First-principles data

With r²SCAN, we obtain for monoclinic Rh4GeSi3 (Pm) an interband part of Im ε(ω) at a photon energy of 0.5 eV of 25, an interband part of Im ε(ω) at a photon energy of 0.75 eV of 10, an interband part of Im ε(ω) at a photon energy of 1 eV of 6.7, an interband part of Im ε(ω) at a photon energy of 1.25 eV of 6.8, an interband part of Im ε(ω) at a photon energy of 1.5 eV of 7.7 and an interband part of Im ε(ω) at a photon energy of 2 eV of 13.
Calculations on tetragonal TaIr4Al3 (P4/mmm) with r²SCAN yield an interband part of Im ε(ω) at a photon energy of 0.5 eV of 28, an interband part of Im ε(ω) at a photon energy of 0.75 eV of 14, an interband part of Im ε(ω) at a photon energy of 1 eV of 6.9, an interband part of Im ε(ω) at a photon energy of 1.25 eV of 7.8, an interband part of Im ε(ω) at a photon energy of 1.5 eV of 12 and an interband part of Im ε(ω) at a photon energy of 2 eV of 20.
With r²SCAN+rVV10, we obtain for orthorhombic Ba3Ge2Bi2 (Immm) an interband part of Im ε(ω) at a photon energy of 0.5 eV of 18, an interband part of Im ε(ω) at a photon energy of 0.75 eV of 22, an interband part of Im ε(ω) at a photon energy of 1 eV of 18, an interband part of Im ε(ω) at a photon energy of 1.25 eV of 14, an interband part of Im ε(ω) at a photon energy of 1.5 eV of 12 and an interband part of Im ε(ω) at a photon energy of 2 eV of 7.8.
With r²SCAN, we obtain for trigonal TiV3C2As2 (P3m1) an interband part of Im ε(ω) at a photon energy of 0.5 eV of 56, an interband part of Im ε(ω) at a photon energy of 0.75 eV of 45, an interband part of Im ε(ω) at a photon energy of 1 eV of 48, an interband part of Im ε(ω) at a photon energy of 1.25 eV of 41, an interband part of Im ε(ω) at a photon energy of 1.5 eV of 32 and an interband part of Im ε(ω) at a photon energy of 2 eV of 20.
Calculations on cubic ZrPdAgAl (F-43m) with r²SCAN yield an interband part of Im ε(ω) at a photon energy of 0.5 eV of 13, an interband part of Im ε(ω) at a photon energy of 0.75 eV of 30, an interband part of Im ε(ω) at a photon energy of 1 eV of 34, an interband part of Im ε(ω) at a photon energy of 1.25 eV of 28, an interband part of Im ε(ω) at a photon energy of 1.5 eV of 22 and an interband part of Im ε(ω) at a photon energy of 2 eV of 12.
With r²SCAN, we obtain for Cu5Au5In2 (C2/m) an interband part of Im ε(ω) at a photon energy of 3 eV of 8.9 and an interband part of Im ε(ω) at a photon energy of 5 eV of 5.0.
With r²SCAN, we obtain for hexagonal Ca2RhIn3 (P63/mmc) an interband part of Im ε(ω) at a photon energy of 0.5 eV of 51, an interband part of Im ε(ω) at a photon energy of 0.75 eV of 30, an interband part of Im ε(ω) at a photon energy of 1 eV of 26, an interband part of Im ε(ω) at a photon energy of 1.25 eV of 21, an interband part of Im ε(ω) at a photon energy of 1.5 eV of 26 and an interband part of Im ε(ω) at a photon energy of 2 eV of 20.
With r²SCAN+rVV10, we obtain for orthorhombic La3GeTe2 (Immm) an interband part of Im ε(ω) at a photon energy of 0.5 eV of 1.2, an interband part of Im ε(ω) at a photon energy of 0.75 eV of 0.40, an interband part of Im ε(ω) at a photon energy of 1 eV of 1.6, an interband part of Im ε(ω) at a photon energy of 1.25 eV of 5.3, an interband part of Im ε(ω) at a photon energy of 1.5 eV of 7.4 and an interband part of Im ε(ω) at a photon energy of 2 eV of 6.9.
With r²SCAN, we obtain for tetragonal Sr2PdZn4Ga3 (P-4m2) an interband part of Im ε(ω) at a photon energy of 3 eV of 8.7 and an interband part of Im ε(ω) at a photon energy of 5 eV of 5.3.
Calculations on orthorhombic Pd2Cu2Zn7 (Imm2) with r²SCAN yield an interband part of Im ε(ω) at a photon energy of 0.5 eV of 70, an interband part of Im ε(ω) at a photon energy of 0.75 eV of 51, an interband part of Im ε(ω) at a photon energy of 1 eV of 32, an interband part of Im ε(ω) at a photon energy of 1.25 eV of 21, an interband part of Im ε(ω) at a photon energy of 1.5 eV of 18 and an interband part of Im ε(ω) at a photon energy of 2 eV of 12.
Calculations on tetragonal Ca2Ni3CuSn4 (P-4m2) with r²SCAN yield an interband part of Im ε(ω) at a photon energy of 3 eV of 8.1 and an interband part of Im ε(ω) at a photon energy of 5 eV of 6.5.
With r²SCAN, we obtain for rhombohedral Sc2Pt2Zn15 (R-3m) an interband part of Im ε(ω) at a photon energy of 0.5 eV of 118, an interband part of Im ε(ω) at a photon energy of 0.75 eV of 83, an interband part of Im ε(ω) at a photon energy of 1 eV of 47, an interband part of Im ε(ω) at a photon energy of 1.25 eV of 30, an interband part of Im ε(ω) at a photon energy of 1.5 eV of 22 and an interband part of Im ε(ω) at a photon energy of 2 eV of 15.
With r²SCAN, we obtain for orthorhombic La2Cu3Zn (Fmmm) an interband part of Im ε(ω) at a photon energy of 0.5 eV of 71, an interband part of Im ε(ω) at a photon energy of 0.75 eV of 63, an interband part of Im ε(ω) at a photon energy of 1 eV of 51, an interband part of Im ε(ω) at a photon energy of 1.25 eV of 37, an interband part of Im ε(ω) at a photon energy of 1.5 eV of 21 and an interband part of Im ε(ω) at a photon energy of 2 eV of 6.8.
With r²SCAN, we obtain for tetragonal Y3Ni2Ag (P4/mmm) an interband part of Im ε(ω) at a photon energy of 3 eV of 8.0 and an interband part of Im ε(ω) at a photon energy of 5 eV of 9.1.
With r²SCAN+rVV10, we obtain for NiCo3Se8 (C2/m) an interband part of Im ε(ω) at a photon energy of 3 eV of 11 and an interband part of Im ε(ω) at a photon energy of 5 eV of 5.8.
Calculations on YPd2Ga (R-3m) with r²SCAN yield an interband part of Im ε(ω) at a photon energy of 0.5 eV of 51, an interband part of Im ε(ω) at a photon energy of 0.75 eV of 17, an interband part of Im ε(ω) at a photon energy of 1 eV of 8.2, an interband part of Im ε(ω) at a photon energy of 1.25 eV of 6.6, an interband part of Im ε(ω) at a photon energy of 1.5 eV of 8.1 and an interband part of Im ε(ω) at a photon energy of 2 eV of 9.0.
Calculations on cubic HfRuIrZn (F-43m) with r²SCAN yield an interband part of Im ε(ω) at a photon energy of 0.5 eV of 81, an interband part of Im ε(ω) at a photon energy of 0.75 eV of 43, an interband part of Im ε(ω) at a photon energy of 1 eV of 11, an interband part of Im ε(ω) at a photon energy of 1.25 eV of 19, an interband part of Im ε(ω) at a photon energy of 1.5 eV of 14 and an interband part of Im ε(ω) at a photon energy of 2 eV of 22.
Calculations on Sr3CrV2O9 (P-3m1) with r²SCAN+U yield an interband part of Im ε(ω) at a photon energy of 3 eV of 4.6 and an interband part of Im ε(ω) at a photon energy of 5 eV of 3.5.
With r²SCAN, we obtain for cubic Cu2AgSn (Fm-3m) an interband part of Im ε(ω) at a photon energy of 0.5 eV of 47, an interband part of Im ε(ω) at a photon energy of 0.75 eV of 19, an interband part of Im ε(ω) at a photon energy of 1 eV of 6.6, an interband part of Im ε(ω) at a photon energy of 1.25 eV of 3.5, an interband part of Im ε(ω) at a photon energy of 1.5 eV of 9.6 and an interband part of Im ε(ω) at a photon energy of 2 eV of 23.
With r²SCAN, we obtain for monoclinic LaY2ScSe4 (P2/m) an interband part of Im ε(ω) at a photon energy of 0.5 eV of 12, an interband part of Im ε(ω) at a photon energy of 0.75 eV of 4.5, an interband part of Im ε(ω) at a photon energy of 1 eV of 3.5, an interband part of Im ε(ω) at a photon energy of 1.25 eV of 3.0, an interband part of Im ε(ω) at a photon energy of 1.5 eV of 2.6 and an interband part of Im ε(ω) at a photon energy of 2 eV of 2.6.
Calculations on Ca2Rh3PdSn4 (P-4m2) with r²SCAN yield an interband part of Im ε(ω) at a photon energy of 0.5 eV of 108, an interband part of Im ε(ω) at a photon energy of 0.75 eV of 55, an interband part of Im ε(ω) at a photon energy of 1 eV of 33, an interband part of Im ε(ω) at a photon energy of 1.25 eV of 23, an interband part of Im ε(ω) at a photon energy of 1.5 eV of 14 and an interband part of Im ε(ω) at a photon energy of 2 eV of 9.5.
Calculations on monoclinic Sc6As2P3S (C2/m) with r²SCAN yield an interband part of Im ε(ω) at a photon energy of 3 eV of 11 and an interband part of Im ε(ω) at a photon energy of 5 eV of 8.8.
With r²SCAN, we obtain for YPdAs2 (P4/nmm) an interband part of Im ε(ω) at a photon energy of 3 eV of 10 and an interband part of Im ε(ω) at a photon energy of 5 eV of 6.2.
Calculations on LaGaN (Cmcm) with r²SCAN yield an interband part of Im ε(ω) at a photon energy of 3 eV of 7.5 and an interband part of Im ε(ω) at a photon energy of 5 eV of 8.1.